Calculations on aqueous [Cu(C2H2O2S)(H2O)3] (square pyramidal, doublet, ligand bound by 1 carboxyl O and 1 thiol S; ligand, in any protonation state: thioglycolate) with ωB97M-V/SMD//B3LYP-D4 with no outer waters yield a net atomic charge of copper from intrinsic atomic orbitals of 1.25 e, an intrinsic atomic orbital charge on the thioglycolate ligand of -1.45 e, an average IAO charge per water ligand of 0.07 e, an IAO partial charge of the most positively charged hydrogen atom of 0.438 e and a Cu spin population of 0.63.
With DFT (r2SCAN), we obtain for Bi-substituted polar orthorhombic Hf0.5Zr0.5O2 with Bi on 12.5% of cation sites and 3.12% of the O sites vacant to compensate it (fully relaxed, single Hf14Zr14Bi4O62 SQS) an ε_r^S (static, mean) of 26.9, an ε_aa(0) at fixed strain, a being the long axis of 22.9, a static dielectric constant along b at fixed strain of 27.7 and a κ along the polar axis c (static, fixed strain) of 30.0.
Calculations on trimethyl(pyrrolidino)silane adsorbed on W(110), with half a layer of O in threefold hollows (2×1) (adsorbed without dissociation, 0.88/nm²) with r2SCAN+rVV10 yield a surface distortion energy of 0.05 eV, a deformation energy of the adsorbate of 0.21 eV, an interaction energy between the deformed adsorbate and the deformed surface of -1.30 eV and a non-local van der Waals contribution to the adsorption energy of -0.70 eV.
Calculations on gaseous CF3Br (name: bromotrifluoromethane) with B2GP-PLYP-D3(BJ)//ωB97X-D3(BJ) (remark: not checked against measurements) yield an adiabatic electron affinity of 0.87 eV and a vertical photodetachment energy of the anion of 3.27 eV.
With ωB97X-D3(BJ), we obtain for the reaction CrO2Cl2(g) + SiH4(g) → CrO2(SiH3)Cl(g) + HCl(g) (remark: a species has a lower, rearranged form) a d(Cr–Si) of the new bond in the first product of 2.39 Å, a Cr-Si Mayer BO (bond formed, product 1) of 0.80 and a Hirshfeld atomic charge of chromium in product 1 of 0.60 e.
Calculations on the fragmentation of surface-bound Al(C2H5)3 into surface-bound Al(C2H5)2 and C2H5 on Al3Sc(111) with Al/Sc termination and a pre-existing Sc adlayer of 10.3 atoms nm⁻² (1.16 nm² of surface per periodic cell) with harmonic transition-state theory on optB88-vdW//rev-vdW-DF2 (remark: the same calculation in rev-vdW-DF2 missed its lab check on clean surfaces' barriers; the saddle has no imaginary mode on a rigid slab; the surface itself rearranges; the program warned about an electronic state; may be too fast, as any rise to the separated fragments isn't counted) yield a log₁₀ of the surface reaction probability per collision from the gas phase at 300 °C of 0.0.
With r2SCAN+rVV10, we obtain for Be-substituted wurtzite GaN, 18.8% on cation sites, with 6.25% of N sites vacant to compensate (zero stress, single Ga39Be9N45 SQS, homogeneous polarization switching via the nonpolar h-BN-like phase) (remark: not checked against measurements) a ΔE_sw (switching barrier) of 406.8 meV per formula unit, an E_reversed − E_initial (dopants fixed in place) of 27.2 meV per formula unit and a P_s along c (ΔP/2) of 125.6 μC/cm².
With DFT (r2SCAN), we obtain for a junction of two Si-terminated CaF2-type CoSi2(111) electrodes separated by a layer of O with an areal density of 14.7 atoms nm⁻² (written from bottom to top, close-packed rows parallel, upper lead a twin of the lower) (remark: an idealized interface) a minimum O-Si internuclear distance of 1.60 Å and a minimum O-Co internuclear distance of 2.11 Å.
With r2SCAN-D4//ωB97X-D3(BJ), we obtain for gaseous FeBr2(CO) (name: dibromo(carbonyl)iron) (remark: not checked against measurements; the double hybrid and the other functionals disagree) a vertical electron affinity (VEA) of 1.99 eV.
Calculations on a surface Ru atom (bonded to 9 Ru, and to Cl of the adsorbate; level with the adsorbate-free surface's top heavy atom; one of 3 alike) beside the adsorbed product of the step MoO2Cl2 → MoO2Cl* + Cl* on adsorbate-free Ru (0001) facet (surface coverage 0.99 nm⁻²) with r2SCAN on r2SCAN+rVV10 geometries (remark: the product may have lower forms) yield a Ru Bader charge (ground state) of 0.10 e and a Bader charge on Ru in the core-hole state, including the charge of the hole of -0.19 e.
With DFT (r2SCAN), we obtain for 3C-SiC (F-43m) with N on 6.25% of the Si sites (3.0×10²¹ cm⁻³) (periodic array of neutral dopants, at the undoped r2SCAN lattice, site symmetry 3m) (remark: not checked against measurements) a mean Δa/a_0 (free cell) of -0.547 %, a (Δa/a)/N_dopant of -1.81 Å^3 and a theoretical ΔE_g from dopant-induced strain only of -0.011 eV.
Calculations on an O atom (bonded to 1 Ga and 3 Zn; 3.75 Å from the defect) at interstitial H (charge -1; as H on metal; nearest metals Zn at 1.6 Å, Zn at 1.7 Å, Ga at 2.3 Å, Zn at 2.9 Å and Zn at 3.0 Å) in a-InGaZnO (In:Ga:Zn = 1:3:6) with DFT (r2SCAN) (remark: such values missed their lab check; a learned potential made the glass; usually not the lowest form at this charge) yield a ¹⁷O NMR quadrupolar coupling parameter C_Q of 3.52 MHz and a quadrupole asymmetry parameter η of 0.35.